Simulation summary

r2SCAN+SOC gives trigonal Bi2P2Ti3Zr (space group P3m1) (ordered, space group P3m1, 27% unlike pairs) a computed band gap of 0.00 eV. LDA gives tetragonal Fe3Ni5 (space group P4/mmm) (under 3 GPa) a magnetic moment of 1.33 μB per atom.